At the r2SCAN on r2SCAN+rVV10 geometries level, the adsorbed product of the step NH3 → NH2* + H* (NH3 dissociates at a bond to H) on bare Mo(110) (coverage 0.89 per nm²) (remark: the product may have lower forms) shows a work function of the adsorbate-covered surface of 4.29 eV.
At the r2SCAN on r2SCAN+rVV10 geometries level, intact adsorbed SiH4 on bare, unpassivated (100) TiN (coverage 0.86 per nm²) shows a work function of the adsorbate-covered surface of 3.08 eV.
According to r2SCAN on r2SCAN+rVV10 geometries, intact adsorbed SiMe3(NMe2) on O(2×2)/Ru(0001) surface with hcp-site O at 1/4 ML coverage (coverage 0.99 per nm²) has a work function of the adsorbate-covered surface of 4.01 eV.
At the r2SCAN on r2SCAN+rVV10 geometries level, intact adsorbed aniline on pristine tungsten (110) substrate (coverage 0.88 per nm²) shows a work function of the adsorbate-covered surface of 3.64 eV.
At the r2SCAN on r2SCAN+rVV10 geometries level, intact adsorbed AlEt3 on pristine copper (111) substrate (coverage 1.14 per nm²) shows a work function of the adsorbate-covered surface of 4.26 eV.